[Ti(C₂O₄)₂(OH)(H₂O)]- in aqueous media, distorted octahedral, singlet, ligand bound by 4 carboxyl O; ligand, in any protonation state: oxalate by B3LYP-D4/C-PCM with no outer waters => shortest Ti–O bond distance to the ligand's carboxyl O 1.954 Å, longest Ti–O(carboxyl) bond length 2.019 Å, Ti–OH bond length 1.791 Å, Ti–OH₂ distance 2.105 Å